Calculated properties

ScRh6SiAs3 (space group P-6m2, no. 187) | DFT (r2SCAN) | crystallographic density D_x 9.29 g cm⁻³ | E_hull (compound itself excluded from the hull) -7 meV/atom | atomisation energy per atom 5.35 eV per atom | DOS at the Fermi level 0.50 per eV per atom
BaLaZr3Os2SnS (space group P4/nmm, no. 129) | DFT (PBEsol) | crystallographic density D_x 8.20 g cm⁻³ | E_hull (compound itself excluded from the hull) 32 meV/atom | DOS at the Fermi level 0.58 per eV per atom
MgPt2Sn3 (space group P-4m2) | DFT (r2SCAN) | crystallographic density D_x 9.86 g cm⁻³ | E_hull (compound itself excluded from the hull) -3 meV/atom | atomisation energy per atom 4.42 eV per atom | DOS at the Fermi level 0.28 per eV per atom
Fe3Co (space group P4_2/mmc, no. 131) | DFT (r2SCAN) | crystallographic density D_x 8.19 g cm⁻³ | E_hull (compound itself excluded from the hull) 1 meV/atom | atomisation energy per atom 4.81 eV per atom | DOS at the Fermi level 0.31 per eV per atom
ScZrN2 (space group Cmmm, no. 65) | DFT (PBEsol) | crystallographic density D_x 5.95 g cm⁻³ | E_hull (compound itself excluded from the hull) 9 meV/atom | DOS at the Fermi level 0.21 per eV per atom
Mn4PbGe (space group P4/nmm, no. 129) | DFT (r2SCAN) | crystallographic density D_x 8.00 g cm⁻³ | atomisation energy per atom 3.21 eV per atom | DOS at the Fermi level 0.466 per eV per atom
Ti7V2PbSnC8 (space group P3m1, no. 156) | DFT (r2SCAN) | crystallographic density D_x 6.36 g cm⁻³ | E_hull (compound itself excluded from the hull) 76 meV/atom | atomisation energy per atom 6.50 eV per atom | DOS at the Fermi level 0.33 per eV per atom
La2BC (space group P4_2/m, no. 84) | DFT (r2SCAN) | crystallographic density D_x 5.15 g cm⁻³ | atomisation energy per atom 5.77 eV per atom | DOS at the Fermi level 0.695 per eV per atom
Na2Ba3O4 (space group P-3m1, no. 164) | r²SCAN+rVV10 | crystallographic density D_x 5.21 g cm⁻³ | E_hull (compound itself excluded from the hull) 58 meV/atom | atomisation energy per atom 4.55 eV per atom
CrMn4Si2 (space group Ibam) | DFT (r2SCAN) | crystallographic density D_x 5.80 g cm⁻³ | E_hull (compound itself excluded from the hull) 82 meV/atom | atomisation energy per atom 3.89 eV per atom | DOS at the Fermi level 0.53 per eV per atom
LiZn2InO4 (space group I4/mmm, no. 139) | DFT (r2SCAN) | crystallographic density D_x 6.49 g cm⁻³ | E_hull (compound itself excluded from the hull) 63 meV/atom | atomisation energy per atom 4.00 eV per atom
A15 Fe (space group Pm-3n) | DFT (r2SCAN) | crystallographic density D_x 7.72 g cm⁻³ | E_hull (compound itself excluded from the hull) 81 meV/atom | atomisation energy per atom 4.58 eV per atom | DOS at the Fermi level 0.85 per eV per atom; vs experimental value: Fe (Im-3m): cohesive energy = 418 kJ/mol (heat of atomization); Fe (α, bcc, Im-3m): density = 7.87 g/cm³ (298 K)
LuY12Mg45 (space group R3m) | DFT (r2SCAN) | crystallographic density D_x 2.67 g cm⁻³ | E_hull (compound itself excluded from the hull) 28 meV/atom | atomisation energy per atom 2.31 eV per atom | DOS at the Fermi level 0.63 per eV per atom
Zr4Ni3Ge (space group Pmm2, no. 25) | DFT (PBEsol) | crystallographic density D_x 7.58 g cm⁻³ | E_hull (compound itself excluded from the hull) 53 meV/atom | DOS at the Fermi level 1.00 per eV per atom
Pd4Ga3Sn (space group P2_1, no. 4) | DFT (r2SCAN) | crystallographic density D_x 9.92 g cm⁻³ | atomisation energy per atom 4.09 eV per atom | DOS at the Fermi level 0.197 per eV per atom
Pt3Ag2 (space group Cmcm) | DFT (r2SCAN) | crystallographic density D_x 16.73 g cm⁻³ | E_hull (compound itself excluded from the hull) 34 meV/atom | atomisation energy per atom 4.59 eV per atom | DOS at the Fermi level 0.71 per eV per atom
Al4SnO8 (space group P-1, no. 2) | DFT (r2SCAN) | crystallographic density D_x 4.35 g cm⁻³ | E_hull (compound itself excluded from the hull) 113 meV/atom | atomisation energy per atom 5.97 eV per atom
LiScHfZrS6 (space group C2, no. 5) | r²SCAN+rVV10 | crystallographic density D_x 4.02 g cm⁻³ | E_hull (compound itself excluded from the hull) 8 meV/atom | atomisation energy per atom 5.59 eV per atom
Y4Mg3Si2 (space group P2/m) | DFT (r2SCAN) | crystallographic density D_x 3.59 g cm⁻³ | E_hull (compound itself excluded from the hull) 82 meV/atom | atomisation energy per atom 3.86 eV per atom | DOS at the Fermi level 0.53 per eV per atom
BaGa2Te4 (space group I422, no. 97) | r²SCAN+rVV10 | crystallographic density D_x 5.37 g cm⁻³ | E_hull (compound itself excluded from the hull) 7 meV/atom | atomisation energy per atom 3.54 eV per atom
BaCu2TiS4 (space group Ama2, no. 40) | r²SCAN+rVV10 | crystallographic density D_x 4.22 g cm⁻³ | atomisation energy per atom 4.83 eV per atom
AcNiGe (space group I4_1md, no. 109) | DFT (r2SCAN) | crystallographic density D_x 8.69 g cm⁻³ | E_hull (compound itself excluded from the hull) -30 meV/atom | atomisation energy per atom 4.70 eV per atom | DOS at the Fermi level 0.74 per eV per atom
TiAl2Ge (space group Pmma, no. 51) | DFT (r2SCAN) | crystallographic density D_x 4.56 g cm⁻³ | atomisation energy per atom 4.20 eV per atom | DOS at the Fermi level 0.442 per eV per atom
CuAu6Al2 (space group Fmmm, no. 69) | DFT (r2SCAN) | crystallographic density D_x 14.85 g cm⁻³ | E_hull (compound itself excluded from the hull) 1 meV/atom | atomisation energy per atom 3.75 eV per atom | DOS at the Fermi level 0.27 per eV per atom